DFT results

Q: What does OFR2 give for hexagonal PtMo<sub>2</sub>Se<sub>2</sub>Te<sub>4</sub> (P-6m2)?
A: The electronic DOS in a window of about ±0.2 eV centered on the Fermi energy is 0.373 states/eV per atom.